{"compound": "AuCu3-type Sn3Yb", "system": "(111) facet, terminated by Sn3Yb over Sn3Yb", "method": "DFT-r2SCAN", "work function [eV]": 3.86}
{"compound": "Ba4SeS3", "space_group": "Cmmm, No. 65", "system": "La_Ba, Wyckoff site 4g, x = 0.24, y = 0, z = 0", "method": "r2SCAN+rVV10 with HSE06 band edges", "remark": "further charges may be stable", "transition level above valence band (+1/0) [eV]": 2.96, "transition level below conduction band (+1/0) [eV]": 0.04}
{"compound": "MnP2O7", "space_group": "P2_1/c, No. 14", "system": "(010) facet, terminated by O over O, from the bulk band edges", "method": "r2SCAN+U", "ionization potential [eV]": 8.94}
{"compound": "O-form P2O5", "system": "Cu_i", "method": "r2SCAN with HSE06 band edges", "emission width at 300 K (electron capture at charge +2) [eV]": 0.76}
{"compound": "GaSc3C", "space_group": "Pm-3m, No. 221", "system": "neutral V_Sc, Sc-rich", "method": "DFT-r2SCAN", "formation energy [eV]": 4.32}
{"compound": "Au2Ba", "space_group": "P6/mmm, No. 191", "system": "dilute Cr impurity", "method": "DFT-r2SCAN", "remark": "it replaces Au; with a chemical potential of -0.87 eV for the replaced atom", "heat of solution from its element [eV]": 0.88}
{"compound": "ilmenite-type ZnGeO3", "space_group": "R-3, No. 148", "system": "V_Ge", "method": "DFT-HSE06", "transition level above valence band (-3/-4) [eV]": 2.74, "transition level below conduction band (-3/-4) [eV]": 1.68}
{"compound": "ZrS3", "space_group": "Cmcm, No. 63", "system": "N_S, Wyckoff site 8g, x = 0.2, y = 0.91, z = 0.25", "method": "r2SCAN+rVV10 with HSE06 band edges", "zero phonon line (hole capture at charge -1) [eV]": 1.09, "relaxation energy (hole capture at charge -1) [eV]": 0.40, "mean phonon energy (hole capture at charge -1) [meV]": 37, "lower bound on the Huang Rhys factor (hole capture at charge -1)": 10.9, "classical barrier to nonradiative capture (hole capture at charge -1) [eV]": 0.29, "emission peak if radiative (hole capture at charge -1) [eV]": 0.69}
{"compound": "LaS2", "space_group": "Pnma", "system": "(201) surface, ending in S over S and 2 S", "method": "DFT-r2SCAN", "filled surface states above valence top [eV]": 0.21, "tensile surface stress averaged over directions [N/m]": 0.4}
{"compound": "NiY2BaO5", "space_group": "Immm, No. 71", "system": "(011) facet, terminated by a half layer of Ba over O, from the bulk band edges", "method": "r2SCAN+U", "ionization potential [eV]": 3.00}
{"compound": "Al7BN8", "space_group": "Cm, No. 8", "system": "As_i", "method": "DD-RSH-CAM", "emission width at 300 K (hole capture at charge 0) [eV]": 0.73}
{"compound": "Cu2CaS2", "space_group": "P-3m1, No. 164", "system": "V_S", "method": "DD-RSH-CAM", "remark": "further charges may be stable", "transition level above valence band (+2/0) [eV]": 0.73, "transition level below conduction band (+2/0) [eV]": 2.22}